DFT-r2SCAN run on Ba₂CaAl₂As₄ (P1̄, no. 2), Sn dopant on an Al site (SnAl), on 1 of 8 sublattice sites (remark: doubtful) finished: ΔE_sub = 1.62 eV
SOGGA11 run on ZrTiZn4 (F-43m), Ni substituting for Zn, 1 in 16 (remark: doubtful: it includes the strain energy of another functional's geometry) finished: ΔE_sub = -0.23 eV
DFT-HSE06 run on LiVN2 (I-42d), Hg substituting for Li, 1 in 8 finished: ΔE_sub = 3.69 eV
MACE-MPA-0 (machine-learned potential) run on akimotoite (magnesium metasilicate) (R3̄, no. 148), Ir dopant on a Mg site (IrMg), on 1 of 14 sublattice sites finished: ΔE_sub = 7.22 eV
DFT-r2SCAN run on ordered Sn₃SbTe₀.₅Se₁.₅ (P1̄, no. 2), Cl dopant on a Se site (ClSe) (site 2 of 2), on 1 of 9 sublattice sites (remark: doubtful: the cells may differ in a second way, such as a distortion that only some of them made, so their differences needn't come from the stated change) finished: ΔE_sub = -0.86 eV
DFT-r2SCAN run on MgTaPd₆ (P4/mmm, no. 123), In dopant on a Mg site (InMg), on 1 of 4 sublattice sites finished: ΔE_sub = -0.12 eV
vdW-DF2 run on La₂Au₃Zn₄Ga (P4̄m2, no. 115), In dopant on a Zn site (InZn) (site 1 of 3), on 1 of 16 sublattice sites (remark: doubtful: it includes the strain energy of another functional's geometry) finished: ΔE_sub = 0.21 eV
r2SCAN+rVV10 run on A15 V3Pd (Pm-3n), Ag substituting for V, 1 in 24 finished: ΔE_sub = 1.06 eV
DFT (LDA) run on LaYIn6 (P4/mmm), Zn substituting for In (next to 8 In, 2 La and 2 Y), 1 in 24 (remark: doubtful: it includes the strain energy of another functional's geometry) finished: ΔE_sub = 0.53 eV
PET-OMAD-S (machine-learned potential) run on Ba₂CuO₃ (Immm, no. 71), La dopant on a Ba site (LaBa), on 1 of 10 sublattice sites finished: ΔE_sub = -0.26 eV
DFT-r2SCAN run on Cu2GeS3 (Imm2), O substituting for S (next to 2 Cu and 2 Ge), 1 in 15 finished: ΔE_sub = -0.80 eV
DFT-PBEsol run on Ba2ScRuO6 (Fm-3m), La substituting for Ba, 1 in 6 (remark: not the ground state; doubtful) finished: ΔE_sub = -1.78 eV
DFT (LDA) run on Li2Sb (P31c), Cu substituting for Li (13-fold site), 1 in 36 (remark: doubtful: it includes the strain energy of another functional's geometry) finished: ΔE_sub = 1.50 eV
DFT-HSE06 run on ordered In₀.₅Ga₀.₅As₀.₃₇₅Sb₀.₆₂₅ (Pmm2, no. 25), Se dopant on an As site (SeAs) (site 3 of 3), on 1 of 6 sublattice sites (remark: doubtful) finished: ΔE_sub = 0.16 eV
DFT (LDA) run on Ga₃Al₃P₅Sb (Cm, no. 8), Ge dopant on an Al site (GeAl) (site 1 of 3), on 1 of 9 sublattice sites (remark: doubtful: it includes the strain energy of another functional's geometry) finished: ΔE_sub = 1.89 eV
r2SCAN+D3(BJ) run on Mo3ReS6Se2 (Imm2), Ta substituting for Mo (next to 6 S), 1 in 6 finished: ΔE_sub = -2.12 eV
PET-OMat-S (machine-learned potential) run on HfFeZn₄ (F4̄3m, no. 216), Ti dopant on a Hf site (TiHf), on 1 of 4 sublattice sites finished: ΔE_sub = 0.27 eV
SOGGA run on CoNi₃Cu₂Al₆ (Amm2, no. 38), Pb dopant on an Al site (PbAl) (next to 6 Al, 2 Cu and 6 Ni), on 1 of 12 sublattice sites finished: ΔE_sub = 2.62 eV
DFT-HSE06 run on Rb₂MnBr₄ (I4/mmm, no. 139), Cs dopant on a Rb site (CsRb), on 1 of 8 sublattice sites (remark: doubtful: it includes the strain energy of another functional's geometry) finished: ΔE_sub = -0.13 eV
MS0 run on ZnWO4 (P2/c), Si substituting for Zn, 1 in 4 (remark: doubtful: it includes the strain energy of another functional's geometry) finished: ΔE_sub = 0.48 eV
TM run on K₂HfTaO₆ (Fm3̄m, no. 225), Cs dopant on a K site (CsK), on 1 of 8 sublattice sites (remark: doubtful: it includes the strain energy of another functional's geometry) finished: ΔE_sub = 1.01 eV
DFT-r2SCAN run on YFe₄As₂ (P4₂/mnm, no. 136), P dopant on an As site (PAs), on 1 of 8 sublattice sites finished: ΔE_sub = -0.71 eV
DFT-r2SCAN run on ordered ZnS₀.₅Se₀.₂₅Te₀.₂₅ (P4̄m2, no. 115), O dopant on a S site (OS), on 1 of 8 sublattice sites finished: ΔE_sub = -0.25 eV
DFT-HSE06 run on TaNi₂Al₅ (I4/mmm, no. 139), Zr dopant on a Ta site (ZrTa), on 1 of 5 sublattice sites (remark: doubtful: it includes the strain energy of another functional's geometry) finished: ΔE_sub = -1.08 eV